Simulation summary

B20 NiSi in P213, Bi substituting for Si, 12.5% Bi; DFT-PBEsol; unit-cell edge length a 4.622 angstrom; mean dopant-site bond length (CN = 7) 2.705 angstrom; volume change per atom 10.26 %